formula; space group; system; functional; theoretical VBM–CBM gap [eV]
Sn₂Ta (010) surface; Fddd, orthorhombic; 9.8 Å film; HSE06; 0.0